Simulation summary

We ran r2SCAN on TiNbGa6 in P4/mmm and found that its density is 7.463 g/cm³, its mean distance to the nearest neighbour is 2.666 Å, its lattice constant a is 3.771 Å, its lattice constant c is 8.750 Å and its mean distance from the Ga site to its 12 nearest neighbours is 2.814 Å.
We ran r2SCAN on WMnFeAl in F-43m (+1% biaxial strain in the (001) plane) and found that its density is 10.71 g/cm³, its mean distance to the nearest neighbour is 2.530 Å, its shortest distance from W to its first shell of neighbours is 2.530 Å, its longest distance from W to its first shell of neighbours is 2.530 Å and its strain normal to the (001) plane is -0.639 %.
When RbTlPb2Cl6 in R3 is calculated with HSE06, the density is 4.356 g/cm³, the mean distance to the nearest neighbour is 2.952 Å, the lattice constant a is 7.875 Å, the lattice constant c is 19.52 Å and the mean distance from the Rb site to its 6 nearest neighbours is 3.372 Å.
We ran r2SCAN on Mg4SnTe5 in Immm and found that its density is 5.124 g/cm³, its mean distance to the nearest neighbour is 2.983 Å, its lattice constant a is 4.256 Å, its lattice constant b is 6.086 Å, its lattice constant c is 21.37 Å and its mean distance from the Mg site to its 6 nearest neighbours is 3.006 Å.
As measured, CaMoO4 (powellite, I41/a) has a density of 4.3 g/cm³. When CaMoO4 in P2/c is calculated with r2SCAN, the density is 4.328 g/cm³, the mean distance to the nearest neighbour is 1.894 Å, the lattice constant a is 4.945 Å, the lattice constant b is 5.572 Å, the lattice constant c is 5.571 Å and the β of the conventional cell is 90.01 °.
When NiPtAl2 in P4/mmm is calculated with r2SCAN, the density is 9.680 g/cm³, the mean distance to the nearest neighbour is 2.586 Å, the lattice constant a is 4.060 Å, the lattice constant c is 3.202 Å and the mean distance from the Ni site to its 8 nearest neighbours is 2.586 Å.
We ran r2SCAN on Mg6HgSe3Te4 in R3m and found that its density is 4.218 g/cm³, its mean distance to the nearest neighbour is 2.680 Å, its lattice constant a is 4.429 Å, its lattice constant c is 76.03 Å and its mean distance from the Mg site to its 4 nearest neighbours is 2.710 Å.
We ran r2SCAN on La2PtAu in P4/mmm and found that its density is 10.86 g/cm³, its mean distance to the nearest neighbour is 3.189 Å, its lattice constant a is 3.708 Å, its lattice constant c is 7.449 Å and its mean distance from the La site to its 14 nearest neighbours is 3.430 Å.
When RhP in P6_3/mmc is calculated with r2SCAN, the density is 7.705 g/cm³, the mean distance to the nearest neighbour is 2.437 Å, the lattice constant a is 3.528 Å, the lattice constant c is 5.355 Å and the mean distance from the P site to its 6 nearest neighbours is 2.437 Å.
We ran HSE06+D3 on CuAuC8N6 in Cm and found that its density is 2.978 g/cm³, its mean distance to the nearest neighbour is 1.285 Å, its lattice constant a is 12.11 Å, its lattice constant b is 7.567 Å, its lattice constant c is 6.062 Å and its β of the conventional cell is 117.8 °.
We ran r2SCAN on KCd2InSe4 in I-42m and found that its density is 4.679 g/cm³, its mean distance to the nearest neighbour is 2.678 Å, its lattice constant a is 6.900 Å, its lattice constant c is 10.36 Å and its mean distance from the Cd site to its 2 nearest neighbours is 2.702 Å.
We ran r2SCAN on InGa4AlNSb5 in Cm and found that its density is 5.481 g/cm³, its mean distance to the nearest neighbour is 2.434 Å, its lattice constant a is 21.65 Å, its lattice constant b is 4.222 Å, its lattice constant c is 7.326 Å and its β of the conventional cell is 109.3 °.
We ran r2SCAN on YNiAl2 in P4/mmm and found that its density is 4.733 g/cm³, its mean distance to the nearest neighbour is 2.835 Å, its mean distance from Y to its 8 nearest neighbours is 2.906 Å and its mean distance from Ni to its 8 nearest neighbours is 2.906 Å.
We ran r2SCAN on ordered RuAl0.75Ga0.25 in Im-3m and found that its density is 8.651 g/cm³, its mean distance to the nearest neighbour is 2.586 Å, its lattice constant a is 5.973 Å, its mean distance from Al to its 8 nearest neighbours is 2.586 Å and its mean distance from Ga to its 8 nearest neighbours is 2.586 Å.
We ran HSE06 on ordered Rb0.6Na0.4I in Immm and found that its density is 3.655 g/cm³, its mean distance to the nearest neighbour is 3.408 Å, its lattice constant a is 4.614 Å, its lattice constant b is 6.366 Å, its lattice constant c is 28.99 Å and its mean distance from Na to its 5 nearest neighbours is 3.150 Å.
When V3S5Se in Cm is calculated with r2SCAN+rVV10, the density is 4.146 g/cm³, the mean distance to the nearest neighbour is 2.304 Å, the lattice constant a is 12.75 Å, the lattice constant b is 3.209 Å, the lattice constant c is 8.146 Å and the β of the conventional cell is 109.6 °.
When In2PbCl6 in R3 is calculated with r2SCAN, the density is 4.118 g/cm³, the mean distance to the nearest neighbour is 2.634 Å, the lattice constant a is 7.204 Å, the lattice constant c is 17.48 Å and the mean distance from the Cl site to its first shell of neighbours is 2.770 Å.
When SrPbWO6 in P312 is calculated with r2SCAN, the density is 6.990 g/cm³, the mean distance to the nearest neighbour is 2.027 Å, the lattice constant a is 5.490 Å, the lattice constant c is 5.230 Å and the mean distance from the W site to its 6 nearest neighbours is 1.930 Å.
We ran r2SCAN on MnPt2 in Immm (remark: not the ground state) and found that its density is 16.34 g/cm³, its mean distance to the nearest neighbour is 2.719 Å, its lattice constant a is 2.790 Å, its lattice constant b is 3.744 Å, its lattice constant c is 8.661 Å and its mean distance from the Mn site to its 12 nearest neighbours is 2.767 Å.
When Pt2AgAu in P2/m is calculated with r2SCAN, the density is 17.87 g/cm³, the mean distance to the nearest neighbour is 2.804 Å, the lattice constant a is 4.867 Å, the lattice constant b is 2.804 Å, the lattice constant c is 5.009 Å and the β of the conventional cell is 109.1 °.
We ran HSE06 on ordered In0.5Al0.5Sb in R3m and found that its density is 4.980 g/cm³, its mean distance to the nearest neighbour is 2.722 Å, its lattice constant a is 4.495 Å, its lattice constant c is 44.06 Å and its mean distance from the Sb site to its 4 nearest neighbours is 2.754 Å.
When Sr2Li2CoO2S2 in I4/mmm is calculated with PBEsol, the density is 4.124 g/cm³, the mean distance to the nearest neighbour is 2.278 Å, the lattice constant a is 3.813 Å, the lattice constant c is 19.07 Å and the mean distance from the Li site to its 4 nearest neighbours is 2.403 Å.
We ran r2SCAN on Mg3ZnAl3Ge2 in P-62m and found that its density is 3.767 g/cm³, its mean distance to the nearest neighbour is 2.650 Å, its lattice constant a is 6.727 Å, its lattice constant c is 4.100 Å and its mean distance from the Zn site to its 9 nearest neighbours is 2.669 Å.
When Cd4SSe2Te in P4mm is calculated with PBEsol, the density is 6.883 g/cm³, the mean distance to the nearest neighbour is 2.717 Å, the lattice constant a is 3.982 Å, the lattice constant c is 11.67 Å and the mean distance from the Cd site to its first shell of neighbours is 2.828 Å.